DFT results

r2SCAN gives Te on As's site next to a vacancy of In in CuAu-I ordered InGaAs2 (P-4m2) (an ordered alloy) a minimum energy found with respect to the nearest pair for charge -2 and defect–defect distance 4.8 Å of 0.55 eV and a minimum energy found with respect to the nearest pair for charge -2 and defect–defect distance 4.91 Å of 0.55 eV.
r2SCAN gives Hf(Zr)–La(Zr) in baddeleyite (zirconium dioxide) a minimum energy found with respect to the nearest pair for charge -1 and defect–defect distance 4.56 Å of 0.02 eV.
r2SCAN predicts that Ga(Sn)–Ta(Sn) in rutile stannic oxide has a minimum energy found with respect to the nearest pair for charge 0 and defect–defect distance 4.76 Å of 0.24 eV.
r2SCAN gives N(O)–Sr(Hf) in m-hafnia a minimum energy found with respect to the nearest pair for charge -3 and defect–defect distance 3.84 Å of -0.43 eV, a minimum energy found with respect to the nearest pair for charge -3 and defect–defect distance 4.02 Å of -0.40 eV, a minimum energy found with respect to the nearest pair for charge -3 and defect–defect distance 4.24 Å of -0.40 eV, a minimum energy found with respect to the nearest pair for charge -3 and defect–defect distance 4.36 Å of -0.43 eV, a minimum energy found with respect to the nearest pair for charge -3 and defect–defect distance 4.45 Å of -0.38 eV and a minimum energy found with respect to the nearest pair for charge -3 and defect–defect distance 4.49 Å of -0.17 eV.